Computed values

We ran r²SCAN+rVV10 on Sb(0001) on LiCl(001) (rock salt structure) and found that its film–substrate separation is 3.31 Å.

When Pb(111) on BaO-ended BaTiO3(001) (cubic perovskite structure) is calculated with r²SCAN+rVV10, the film–substrate separation is 3.49 Å.